r²SCAN gives Mg3BN3 in P4/mmm (T = 300 K) a lattice thermal conductivity of 16 W/(m K), an isotopically pure lattice thermal conductivity of 16 W/(m K), a lattice thermal conductivity in 100 nm grains of 11 W/(m K), a lattice thermal diffusivity of 5.7 mm²/s, an isochoric heat capacity of 2.72 MJ/(m³ K) and a heat capacity weighted anharmonic linewidth percent of frequency of 2.1.